Computed values

Task: estimate the RPBE ΔSCF on r²SCAN+rVV10 geometries result for a surface W atom (bonded to 10 W, and to 2 C of the adsorbate; 0.1 Å above the adsorbate-free surface's top heavy atom; one of 2 alike) beside intact adsorbed benzotriazole on pristine W(110) (coverage 0.88 per nm²) (remark: its lab check passed, but had no case like this).
Answer: core-level W 4f7/2 binding energy (from the Fermi level, calibrated to one measured line) 31.29 eV and core-level W 4f7/2 binding-energy shift (relative to the substrate's own line) -0.10 eV